When Nb1 P1 (space group P-6m2, hexagonal) is calculated with DFT (r2SCAN), the shear modulus is 119 GPa and the Young's modulus E is 296 GPa.

When MgW2N4 (space group R-3m) is calculated with DFT (r2SCAN), the shear modulus is 225 GPa and the Young's modulus E is 543 GPa.

We ran DFT (r2SCAN) on Ge1 Sc2 Se14 Zr5 (space group P1, triclinic) and found that its shear modulus is 25 GPa and its Young's modulus E is 61 GPa.

When Rh1 Te2 (space group Pnma, orthorhombic) is calculated with r2SCAN+rVV10, the shear modulus is 39 GPa and the Young's modulus E is 101 GPa.

When NaBaB5O9 (space group P21/c) is calculated with DFT (r2SCAN), the shear modulus is 25 GPa and the Young's modulus E is 60 GPa.

When Fe1 Pd3 (space group P-3m1, trigonal) is calculated with DFT (r2SCAN), the shear modulus is 44 GPa and the Young's modulus E is 121 GPa.

We ran DFT (r2SCAN) on Ge2 Ir2 Li1 Sn2 (space group Cmce, orthorhombic) and found that its shear modulus is 44 GPa and its Young's modulus E is 120 GPa.

We ran r2SCAN+rVV10 on As1 Os2 P3 (space group Pm, monoclinic) and found that its shear modulus is 162 GPa and its Young's modulus E is 389 GPa.

When Sr3SiO5 (space group I4/mcm) is calculated with DFT (r2SCAN), the shear modulus is 57 GPa and the Young's modulus E is 143 GPa.

We ran DFT (r2SCAN) on Bi4 Br9 Ca12 K3 Se3 (space group R32, rhombohedral) and found that its shear modulus is 19 GPa and its Young's modulus E is 48 GPa.

When ErP5O14 (space group Pnma) is calculated with DFT (r2SCAN), the shear modulus is 38 GPa and the Young's modulus E is 97 GPa.

When Al1 K1 Te2 (space group I4/mcm, tetragonal) is calculated with r2SCAN+rVV10, the shear modulus is 16 GPa and the Young's modulus E is 39 GPa.